Simulation summary

* HfSn2O6 [P42/mnm, no. 136]: the study of doping limits (r2SCAN, against HSE06's band edges) p-type doping limit above the VBM 0.59 eV, n-type doping limit below the CBM -0.55 eV